Simulation summary

## Ta2MoZnGa [No. 26]
DFT-r2SCAN results
volume: 15.8 Å^3/atom

## La6SbTe3S2 [No. 12], (010)-oriented surface, film thickness 6.5 Å
BEEF-vdW results
computed energy gap: 0.00 eV

## SbAsS3 [No. 62], Bi_{Sb}, 1 out of 8
rVV10 results
computed widest band gap in the vicinity of the Fermi level: 1.228 eV
computed E_LUMO − E_HOMO: 1.228 eV
lab value: SbAsS3 (amorphous): optical gap = 1.93 eV (film, 298 K, indirect allowed Tauc fit, as-prepared, optical transmission)

## ZrMoSi4C6 [No. 25], Nb_{Zr}, 1 out of 4
DFT-PBEsol results
substitution energy E_sub: 0.52 eV

## CaPdCd [No. 62], (001)-oriented surface, film thickness 8.4 Å
HSEsol results
computed energy gap: 0.00 eV

## TiAl3-type Pd3In [No. 139], Re_{Pd} (site 2 of 2), 1 out of 24
optPBE-vdW results
N(E) within ~0.4 eV of EF: 0.592 states/eV per atom

## In4Ga3N7 [Cm], As substituting for N (site 6 of 7), 1 in 21
DFT-r2SCAN results
computed E_LUMO − E_HOMO: 0.000 eV

## MnCoNiSe3 [No. 11]
DFT-HSE06 results
remark: doubtful
magnetization M: 0.85 μB per atom

## 2H-SnS2 [No. 164], N_{S}, 1 out of 18
r2SCAN+D3(BJ) results
unit-cell edge length a: 3.642 Å
c lattice constant: 5.926 Å
average nearest-neighbor distance at the 3-coordinate dopant site: 2.199 Å
volume change per atom: -1.096 %

## Au3Cu [No. 47], (110)-oriented surface, film thickness 6.1 Å
vdW-DF-cx results
N(E) within ~0.2 eV of EF: 0.355 states/eV per atom

## Li2MnF5 [No. 15], Li_{i}^{0}, 32-atom supercell
r2SCAN+rVV10 results
net spin magnetic moment per cell: 1 μB
maximum site-projected spin moment: 4.289 μB

## Ca3Mg3In8 [No. 12], V_{Mg}^{0} (next to 4 In and 4 Mg), 28-atom supercell
HISS results
N(E) within ~0.4 eV of EF: 0.292 states/eV per atom

## SrCa3Mg4 [P4/mmm], neutral Ca vacancy (site 1 of 3), 32-atom cell, from the pure elements
PET-MAD-S 1.6 (machine-learned potential) results
formation energy: 1.54 eV

## YBiO3 [No. 148]
DFT-r2SCAN results
volume: 15.5 Å^3/atom

## MgBeSe2 [No. 122], (110)-oriented surface, film thickness 8.0 Å
DFT (LDA) results
IP: 6.27 eV

## ordered ZnSe0.5Te0.5 [No. 122]
Stillinger-Weber (force field) results
volume: 25.6 Å^3/atom